Computed values

H3O⁺-assisted cleavage of the Si–N bond of Si(NHSiH3)2F-NHSiH3 (a Si3N4 model cluster) by H3PO4 in water, associative route in 1 M pre-associated etchant with 3 extra explicit solvent waters / LC-ωPBE-D3(BJ)/SMD//B3LYP-D4 (remark: this method missed its lab check) / Gibbs free energy of the reactant complex relative to the separated reactants at 25 °C 7.0 kJ/mol / activation free energy from the separated reactants to the first transition state (Si–O bond formation) at 25 °C 17.8 kJ/mol / Gibbs free energy change for forming the intermediate adduct from the separated reactants at 25 °C -17.2 kJ/mol / Gibbs free energy of TS2 (Si–N bond cleavage) relative to the separated reactants at 25 °C 0.7 kJ/mol / relative Gibbs energy of the post-reaction complex (25 °C, separated reactants as zero) -46.3 kJ/mol
the gas-phase dissociation SnH2(AsH3) → SnH2 + AsH3 / B2GP-PLYP-D3(BJ)//ωB97X-D3(BJ) (remark: not checked against measurements) / bond dissociation energy at 0 K 0.58 eV
NH2N(ads) → NHN(ads) + H(ads) on the Rh(211) surface / rev-vdW-DF2 (remark: this method missed its lab check) / reaction barrier measured from the adsorbed reactant 0.58 eV
wurtzite Al0.75Sc0.25N with Y on 16.7% of the cation sites, (0001) film at -3% biaxial strain, one quasi-random Al28Sc12Y8N48 cell / DFT (r2SCAN) (remark: not checked against measurements) / lattice parameter a 3.253 Å / c-axis lattice parameter 5.263 Å
an isolated pair of neutral Mo and I atoms, lowest electronic state found, spin-unrestricted / scalar-relativistic CCSD(T) (remark: unlike r2SCAN's) / number of unpaired electrons (n_α − n_β) at r = 1.2 Å 1 / number of unpaired electrons (n_α − n_β) at r = 1.6 Å 3
amorphous HfO2 with 6.7 OH per nm², HfI4 adsorbed on a full inhibitor layer of bis(dimethylamino)dimethylsilane (bound by SiMe2(NMe2)2 + H* → SiC4H12N* + C2H7N; 1.7 per nm²), 1.19 nm² cell, gas at 10 Pa / transition-state theory on optB88-vdW//r2SCAN+rVV10 (remark: not checked against measurements; one patch of a glass that a learned potential made; with estimated vibrations) / log10 of the equilibrium fractional coverage of the molecular (non-dissociated) precursor state at 250 °C, ignoring its reactions -7.4
the aqueous cleavage of the Si-O bond of Si(OSiH3)F2-OSiH3 (a cluster model of SiO2) by HCl, 3 further explicit waters, etchant at 1 mol/L, its parts already together, an alternative to the lowest path found, direct path with no adduct / LC-ωPBE-D3(BJ)/SMD//B3LYP-D4 (remark: this method missed its lab check) / Gibbs free energy barrier at 25 °C (largest rise from the reactants or any preceding minimum) 93.3 kJ/mol
gas-phase dissociative electron attachment e⁻ + GaH3(SMe2) → GaH2(SMe2) + H⁻ / CCSD(T)//ωB97X-D3(BJ) (remark: not checked against measurements) / thermodynamic threshold energy at 0 K 2.78 eV
bare Ru(0001), reaction Ta(NMe2)5 → Ta(NMe2)4* + NMe2* (Ta(NMe2)5 = pentakis(dimethylamido)tantalum) at a full inhibitor layer of (dimethylamino)trimethylsilane (bound by SiMe3(NMe2) → SiC5H14N* + ½ H2; 1.9 per nm²), less one molecule per cell,, 1.57 nm² cell / r2SCAN+rVV10 (remark: not checked against measurements; an unconfirmed saddle) / E_TS − E(separated reactants) -0.77 eV / E_TS − E_IS, with the adsorbed state as initial state (IS) 0.69 eV / transition-state destabilization by the inhibitor (positive if raised), inhibited minus uninhibited surface at their respective best sites 1.55 eV
glassy Ga2O3, Ga atom (bonded to 4 O; to 5 O without the defect; 2.12 Å from the defect) at an O vacancy (charge 0; the missing O was bonded to 4 Ga; nearest metals Ga at 1.4 Å, Ga at 2.0 Å, Ga at 2.1 Å, Ga at 2.2 Å and Ga at 3.4 Å) / DFT (r2SCAN) (remark: not checked against measurements; a learned potential made the glass; with the core hole its sign may differ) / Ga 1s binding energy shift in the initial-state approximation, relative to the Ga mean in the pristine film 0.11 eV / initial-state ΔBE(Ga 1s) vs. the same atom without the defect 0.21 eV
aqueous-phase scission of the silicon–nitrogen bond in Si(CH3)(OH)2-NHSiH3 (a molecular model for SiCN) by HF, with 3 extra explicit water molecules and 1 M etchant, via an associative route / PBE0-D3(BJ)/SMD//B3LYP-D4 (remark: this method missed its lab check; ωB97M-V's Si-N barriers are far below those from measured etch rates) / Gibbs free energy barrier at 25 °C (largest rise from the reactants or any preceding minimum) 52.7 kJ/mol / log10(k_Eyring/s⁻¹) per bond at 25 °C with 1 mol/L etchant 3.6
In-Ga-Zn oxide (amorphous, 2:1:2 metal atomic ratio), In atom (neighbours O at 2.09, 2.12, 2.13, 2.21, 2.23 and 2.46 Å; nearest metal Zn at 2.88 Å; 5.36 Å from the defect) at an O vacancy holding one H (charge 0; as H on metal; the missing O was bonded to 2 In and 1 Ga; nearest metals Ga at 1.6 Å, In at 1.8 Å, In at 3.2 Å, Ga at 3.2 Å and Zn at 3.5 Å) / LAK on r2SCAN geometries (remark: a learned potential made the glass; this form is never the stable one in HSE06) / s-projected atomic spin population (PAW sphere) 0.002 electrons / p-orbital spin population in the atom's PAW sphere 0.001 electrons / d-orbital spin population in the atom's PAW sphere 0.001 electrons